First-principles data

At the hybrid DFT (HSE06) level, Zr on Hf's site next to a vacancy of Hf in HfO2 (Pca21) (remark: Zr_Hf–v_Hf(-4) may not be converged; Zr_Hf–v_Hf can rearrange into a lower defect) shows a metastable ε(3-/4-) − E<sub>v</sub> of 1.84 eV and a metastable E<sub>c</sub> − ε(3-/4-) of 4.25 eV. At the DFT (r2SCAN) level, a complex of an Al atom occupying a Hf lattice site and a La atom occupying a Zr lattice site in ordered Hf<sub>0.5</sub>Zr<sub>0.5</sub>O<sub>2</sub> (Pc) (chemically ordered alloy) (remark: Al_Hf–La_Zr(0) can rearrange into a lower defect; the host may rearrange around Al_Hf–La_Zr(0); Al_Hf–La_Zr can rearrange into a lower defect) shows a metastable ε(0/-) − E<sub>v</sub> of 0.80 eV. According to DFT (r2SCAN), a complex of a C atom occupying an O lattice site and a Ga atom occupying a Zr lattice site in monoclinic zirconium(IV) oxide has a metastable ε(4+/3+) − E<sub>v</sub> of 0.41 eV, a metastable ε(+/0) − E<sub>v</sub> of 2.72 eV, a metastable ε(0/-) − E<sub>v</sub> of 2.84 eV, a metastable ε(-/2-) − E<sub>v</sub> of 2.58 eV and a metastable ε(2-/3-) − E<sub>v</sub> of 2.57 eV. According to DFT (r2SCAN), C on O's site next to Zn on Ga's site in beta-Ga2O3 (C2/m) (remark: the host may rearrange around C_O–Zn_Ga(+5); C_O–Zn_Ga(+5) may not be converged) has a metastable ε(5+/4+) − E<sub>v</sub> of 1.21 eV. According to hybrid DFT (HSE06), a complex of a missing Al atom and H at an interstitial site in alpha-aluminum(III) oxide (remark: the host may rearrange around v_Al–H_i(-4); v_Al–H_i(-4) may not be converged) has a metastable ε(3-/4-) − E<sub>v</sub> of 5.83 eV and a metastable E<sub>c</sub> − ε(3-/4-) of 2.28 eV.